{"compound": "MnCoBi2O6(111) slab", "space_group": "C2/c, No. 15", "system": "top layer O (out of Bi2O2), then Bi2O (out of Bi2O2) and O, from the bulk band edges", "method": "r²SCAN+U", "IP [eV]": 5.13}